As2SO2 (C2, #5), biaxially strained by +1.5% in the (001) plane | HSE06+D3 | longest distance from O to its first shell of neighbours: 1.806 Å | strain normal to the (001) plane: -0.403 %
CsSbTe2 (R3m), +2.4% shear strain between [0001] and [11-20] | r2SCAN | calculated band gap: 0.89 eV
ZrIr2SiGe (I4mm, #107), in the ZrNi2SiGe lattice | TM | calculated band gap: 0.00 eV
Ni3Co4Ag (Cm, #8) | PET-OMat-S (machine-learned potential) | formation energy: 0.14 eV/atom